We ran PBEsol ΔSCF on r2SCAN+rVV10 geometries on a C atom (bonded to 2 H, N and C, and to Mo of the surface) of intact adsorbed Hf(NEt2)4 on bare Mo(110) slab (adsorbed at an areal density of 0.65/nm²) (remark: not checked against measurements) and found that its core-level C 1s binding-energy shift (relative to C bonded to 2 H, N and C in gaseous Hf(NEt2)4, a mean over 8 such atoms, after adding the adsorbate-free surface's work function) is -0.43 eV.
We ran r2SCAN+rVV10 on Nb_2 cluster on α-cristobalite SiO2(101) with 4.9 single silanols per nm² (remark: this method missed its lab check; reactions weren't searched for, so a lower one may exist) and found that its energy of a surface-bond-breaking form relative to the ground-state intact form is -2.04 eV.
We ran r2SCAN+rVV10 on one Ne atom in glassy InGaZnO4 (min.-energy site, 1 cell, d(center–nearest atom) = 2.53 Å in pristine glass, min. contact d(Ne···O) = 2.62 Å) (remark: not checked against measurements; a learned potential made the glass) and found that its incorporation energy relative to the isolated gas species (negative if bound) is 0.01 eV and its ZPE correction to E_sol is 0.03 eV.
We ran HSE06 on a vacancy on the Ga site near the interface of SiO2 on both polar surfaces of GaN (3.3 Å into the GaN from its (0001) gallium-face interface with SiO2 (interface 1)) (remark: one site in one model; one charge is only metastable; the defect moves or rebonds away from this site; this method missed its lab check) and found that its ε(+4/+3) − E_VBM, GaN is -0.20 eV.